First-principles data

DFT (r2SCAN) gives a neutral vacant germanium site (5-fold site) in yttrium platinum germanide YPt2Ge2 (space group P4/nmm, #129) (30-atom cell) a density of states within about 0.4 eV of the Fermi level of 0.482 states/eV per atom.
DFT-PBEsol predicts that L12 Ni3In has a density of states within about 0.4 eV of the Fermi level of 1.135 states/eV per atom, a spin polarisation near the Fermi level of -29.89 % and a largest spin moment on one atom of 0.255 μB.
DFT-PBEsol gives a cadmium-on-indium substitution (site 2 of 2) in ordered In0.5Ga0.5Sb (space group R3m, #160) (1 in 8) a density of states within about 0.4 eV of the Fermi level of 0.153 states/eV per atom.
DFT (LDA) predicts that Ga substituting for B in AlB2-type ZrB2 (space group P6/mmm) (1 in 16) has a density of states within about 0.4 eV of the Fermi level of 0.111 states/eV per atom.
DFT (r2SCAN) predicts that neutral iron on the cobalt site in copper iron cobalt selenide CuFeCo4Se8 (space group I-4m2, #119) (28-atom cell) (remark: not the ground state) has a density of states within about 0.4 eV of the Fermi level of 0.373 states/eV per atom, a spin polarisation near the Fermi level of -11.43 %, a net spin moment of the cell of 9.531 μB and a largest spin moment on one atom of 3.179 μB.
hybrid DFT (HSE06) gives a magnesium-on-nickel substitution in δ-Al3Ni2 (1 in 12) a density of states within about 0.4 eV of the Fermi level of 0.207 states/eV per atom.
HISS predicts that an iron-on-ruthenium substitution (site 1 of 2) in intermetallic TiTaRu2 (space group Cmmm, #65) (1 in 12) has a density of states within about 0.4 eV of the Fermi level of 0.297 states/eV per atom, a spin polarisation near the Fermi level of 1.73 %, a net spin moment of the cell of 2.179 μB and a largest spin moment on one atom of 2.643 μB.
DFT-PBEsol predicts that a neutral Zn-on-Bi antisite (4-fold site) in Ca2MgZnBi4 (space group I-4m2) (32-atom cell) (remark: doubtful) has a density of states within about 0.4 eV of the Fermi level of 0.296 states/eV per atom.
DFT (r2SCAN) predicts that the lanthanum gold silver silicide La2Au3AgSi4 (space group P-4m2, #115) has a density of states within about 0.4 eV of the Fermi level of 0.305 states/eV per atom.
hybrid DFT (HSE06) gives a sulfur-on-boron substitution (9-fold site) in barium palladium boride Ba2Pd5B4 (space group C2/m, #12) (1 in 12) a density of states within about 0.4 eV of the Fermi level of 0.206 states/eV per atom.
DFT (r2SCAN) gives a lithium-on-copper substitution (site 2 of 3) in intermetallic Y6CoCu5 (space group C2/m, #12) (1 in 10) a density of states within about 0.4 eV of the Fermi level of 0.668 states/eV per atom.
DFT-PBEsol predicts that a neutral La vacancy in LaNiO3 (space group Imma) (40-atom cell) has a density of states within about 0.4 eV of the Fermi level of 0.529 states/eV per atom, a net spin moment of the cell of 0.000 μB and a largest spin moment on one atom of 0.000 μB.
MS-PBEl gives Ti2Si (space group P-62m) a density of states within about 0.4 eV of the Fermi level of 0.664 states/eV per atom.
hybrid DFT (HSE06) predicts that neutral yttrium on the indium site in Y3RhPd2In2Sn (space group Cm, #8) (27-atom cell) has a density of states within about 0.4 eV of the Fermi level of 0.460 states/eV per atom.
DFT-PBEsol predicts that a manganese-on-germanium substitution in β-molybdenum digermanide (5.56% Mn) has a density of states within about 0.4 eV of the Fermi level of 0.324 states/eV per atom, a spin polarisation near the Fermi level of 20.42 %, a net spin moment of the cell of 3.615 μB and a largest spin moment on one atom of 3.386 μB.
r2SCAN+SOC predicts that a cadmium-on-indium substitution in intermetallic SrScPt2In (space group I-4m2, #119) (1 in 5) has a density of states within about 0.4 eV of the Fermi level of 0.581 states/eV per atom.
hybrid DFT (HSE06) gives intermetallic Pd2AgSn (space group Fm-3m, #225) a density of states within about 0.4 eV of the Fermi level of 0.311 states/eV per atom, a shear modulus (Hill average) of 27.55 GPa, a Young's modulus (Hill average) of 77.54 GPa, an elastic constant C11 of 148.2 GPa, an elastic constant C12 of 134.6 GPa and an elastic constant C44 of 62.87 GPa.
rVV10 predicts that a neutral vacant selenium site (site 4 of 8) in hafnium zirconium titanium selenide Hf2ZrTiSe8 (space group P3m1, #156) (36-atom cell) has a density of states within about 0.4 eV of the Fermi level of 0.416 states/eV per atom.
DFT (r2SCAN) gives the lanthanum chromium aluminum germanide La3CrAl3Ge2 (space group P31m, #157) a density of states within about 0.4 eV of the Fermi level of 0.351 states/eV per atom, a spin polarisation near the Fermi level of -9.63 % and a largest spin moment on one atom of 3.406 μB.
DFT-PBEsol predicts that the niobium palladium silicide Nb2PdSi2 (space group P4/mbm, #127) has a density of states within about 0.4 eV of the Fermi level of 0.549 states/eV per atom.
hybrid DFT (HSE06) predicts that neutral silicon on the nickel site in strontium nickel silicide SrNi2Si (space group Pmmn, #59) (32-atom cell) has a density of states within about 0.4 eV of the Fermi level of 0.341 states/eV per atom.
optB88-vdW predicts that Nb2CN (space group Imm2) has a density of states within about 0.4 eV of the Fermi level of 0.506 states/eV per atom.
hybrid DFT (HSE06) gives the calcium palladium gallium phosphide Ca2Pd7GaP3 (space group I-4m2, #119) a density of states within about 0.4 eV of the Fermi level of 0.308 states/eV per atom.
HISS gives intermetallic LaTi2Zn9 (space group C2/m, #12) a density of states within about 0.4 eV of the Fermi level of 0.293 states/eV per atom, a spin polarisation near the Fermi level of -4.22 % and a largest spin moment on one atom of 1.469 μB.
hybrid DFT (HSE06) gives a neutral molybdenum self-interstitial in molybdenum cobalt germanide MoCoGe4 (space group Pmc21, #26) (24-atom cell) a density of states within about 0.4 eV of the Fermi level of 0.264 states/eV per atom.
hybrid DFT (HSE06) gives a silicon-on-germanium substitution (site 2 of 2) in strontium germanide SrGe3 (space group I4/mmm, #139) (1 in 24) a density of states within about 0.4 eV of the Fermi level of 0.330 states/eV per atom.
DFT (r2SCAN) gives a sheet of NbSn2S6 a density of states within about 0.4 eV of the Fermi level of 0.230 states/eV per atom.
r2SCAN+D3(BJ)-ATM+SOC predicts that Ta3W5 (space group Im-3m) has a density of states within about 0.4 eV of the Fermi level of 0.537 states/eV per atom and an energy of mixing from W and Ta in the Im-3m structure of -104.3 meV/atom.
MS0 gives a strontium-on-yttrium substitution in B2 YAl (1 in 16) (remark: doubtful) a density of states within about 0.4 eV of the Fermi level of 0.343 states/eV per atom.
optB86b-vdW predicts that a neutral carbon self-interstitial in ordered Si1.5Ge0.5C (space group Pmn21, #31) (24-atom cell) has a density of states within about 0.4 eV of the Fermi level of 0.145 states/eV per atom.
rVV10 gives a neutral hydrogen interstitial defect in hafnium tantalum selenide Hf4TaSe10 (space group C2/m, #12) (30-atom cell) a density of states within about 0.4 eV of the Fermi level of 0.224 states/eV per atom.
DFT-PBEsol predicts that a neutral vacant gold site (next to 10 Au and 2 Bi) in intermetallic Au7Bi (space group Fm-3m, #225) (32-atom cell) has a density of states within about 0.4 eV of the Fermi level of 0.346 states/eV per atom.